Calculated properties

compound; system; theory; remark; average ICOHP per intact Ag–Ag back bond before the surface is modified, for a lifted surface Ag that goes on to bind 2 added O [eV]; average ICOHP per intact back bond to Ag on the modified surface (raised surface Ag coordinated by 2 added O) [eV]
Ag(111) slab, initially bare, with O surface coverage of 10.4 atoms per square nanometre; 0.86 nm² supercell; r2SCAN+rVV10; "a rebuilt layer, which a real surface needn't reach; from a provisional projection"; -0.67; -0.38